Computed values

Within r2SCAN+rVV10 with HSE06 band edges, Pnma TlF3(101) on Fm-3m SrO(100) is found to have a valence band lineup (TlF3 measured from SrO) of -3.36 eV and a conduction band lineup (TlF3 measured from SrO) of -4.89 eV. Within r2SCAN+rVV10 with HSE06 band edges, an OsAs2(010) (Pnnm)/Si3Ge(210) (P-4m2) [diamond structure (310)] junction is found to have a valence band lineup (OsAs2 measured from Si3Ge) of -0.755 eV and a conduction band lineup (OsAs2 measured from Si3Ge) of -0.326 eV. Within r2SCAN+rVV10 with HSE06 band edges, a MgAl2O4(110) (Fd-3m)/Li2Te(110) (Fm-3m) junction is found to have a valence band lineup (MgAl2O4 measured from Li2Te) of -2.52 eV and a conduction band lineup (MgAl2O4 measured from Li2Te) of 1.83 eV. a RbDyO2(10-14) (R-3m)/CsBr(110) (Pm-3m) junction was studied in r2SCAN+rVV10 with HSE06 band edges (remark: 4f levels left out), where its valence band lineup (RbDyO2 measured from CsBr) equals 1.08 eV and its conduction band lineup (RbDyO2 measured from CsBr) equals 0.547 eV.